Calculated properties

TiWSi4 (P6422) by DFT-r2SCAN -> bulk modulus K 193 GPa
Th3PaC4 (Cmmm) by DFT-r2SCAN -> bulk modulus K 148 GPa
LiVO2 (C2/m) by r2SCAN+U -> bulk modulus K 130 GPa
Mg4VO5 (I4/m) by r2SCAN+U -> bulk modulus K 171 GPa
TiTaRu2 (Fm-3m) by DFT-PBEsol -> bulk modulus K 255 GPa
Hf4SiB7 (P-6m2) by DFT-r2SCAN -> bulk modulus K 236 GPa
Ni3GeO8 (R-3m) by DFT-r2SCAN -> bulk modulus K 128 GPa
RuVO4 (P21) by DFT-r2SCAN -> bulk modulus K 224 GPa
AlVO4 (Cmcm) by r2SCAN+U -> bulk modulus K 122 GPa
YCuTe2 (P3m1) by DFT-r2SCAN -> bulk modulus K 54 GPa
Mg7Mn3V3O13 (R3) by DFT-r2SCAN -> bulk modulus K 171 GPa
IrPt3Cu4As (Amm2) by DFT-r2SCAN -> bulk modulus K 201 GPa